Simulation summary

Formula; Symmetry; System; Theory; Formation energy of the ionised lanthanum dopant for a Fermi level at the conduction band edge [eV]
orthorhombic antiperovskite Ca3SiO; Pnma, orthorhombic; lanthanum dopant on a calcium site; derived from HSE06, and from a hydrogen-like model (on r2SCAN+rVV10's band mass), and from the study of a defect (r2SCAN+rVV10, against HSE06's band edges); 0.77